Computed values

thallium palladium fluoride TlPdF3 (Pm-3m); HSEsol; electronic density of states near the Fermi level (within about 0.4 eV) 0.224 states/eV per atom
strontium lanthanum aluminum oxide SrLa2AlO (P2/m), Cl dopant on an O site (Cl_O), 1 of 6 replaced; SG4; electronic density of states near the Fermi level (within about 0.4 eV) 0.611 states/eV per atom
Cs2WClBr5 (I4mm), Na substituting for Cs, 1 in 8; optB88-vdW; electronic density of states near the Fermi level (within about 0.4 eV) 0.842 states/eV per atom
L21 TiCu2In, neutral Ti on the In site (Ti_In), 32-site supercell; DFT-r2SCAN; electronic density of states near the Fermi level (within about 0.4 eV) 0.559 states/eV per atom
niobium tungsten molybdenum sulfide NbW2MoS8 (P1), Bi dopant on a W site (Bi_W) (site 1 of 2), 1 of 6 replaced; DFT-PBEsol; electronic density of states near the Fermi level (within about 0.4 eV) 0.264 states/eV per atom
intermetallic Ba4SnPbBi5 (Pm); AM05; electronic density of states near the Fermi level (within about 0.4 eV) 0.507 states/eV per atom
intermetallic Sr3Zn2Sn4 (C2/m); DFT-HSE06; electronic density of states near the Fermi level (within about 0.4 eV) 0.187 states/eV per atom
yuanjiangite (AuSn), Ti dopant on a Sn site (Ti_Sn), with 25% titanium; GAM; electronic density of states near the Fermi level (within about 0.4 eV) 0.775 states/eV per atom
intermetallic RhCoNiAl3 (P4mm), Pt dopant on a Rh site (Pt_Rh), 1 of 4 replaced; DFT-r2SCAN; electronic density of states near the Fermi level (within about 0.4 eV) 0.321 states/eV per atom; spin polarization P close to the Fermi level 10.69 %; largest atomic spin magnetic moment 0.894 μ_B
nickel silicide Ni5Si (Pmmn); r2SCAN+rVV10; electronic density of states near the Fermi level (within about 0.4 eV) 0.894 states/eV per atom; spin polarization P close to the Fermi level -39.15 %; largest atomic spin magnetic moment 0.441 μ_B
Ba3Au3In6Si2Ge (Fmm2); DFT-r2SCAN; electronic density of states near the Fermi level (within about 0.4 eV) 0.331 states/eV per atom; alloy formation enthalpy from the I4mm parent compounds BaAuIn2Ge and BaAuIn2Si 0.130 meV per atom
calcium yttrium gallium oxide CaY2GaO (P4/mmm); mBEEF; electronic density of states near the Fermi level (within about 0.4 eV) 0.429 states/eV per atom